Task: estimate the r2SCAN result for W on Si's site at the Si core of the basal 90° Shockley partial in SiC (P63mc) (4H polytype, Burgers vector 1/3⟨1-100⟩, line along ⟨11-20⟩, glide plane (0001), core structure: glide set, with the double-period reconstruction, one defect per 12.3 Å of line).
Answer: nearest-neighbor distance of W at the dislocation core, charge state 0 2.05 Å, Löwdin charge on W at the dislocation core in charge state 0 1.03 e, Hirshfeld moment on the W atom at the dislocation core (q = 0) 1.32 μB, distance of the lowest-energy site from the dislocation core centre, charge state 0 2.1 Å and excess Voronoi volume of its most stable site in the clean dislocation core, for charge state 0 8.1 %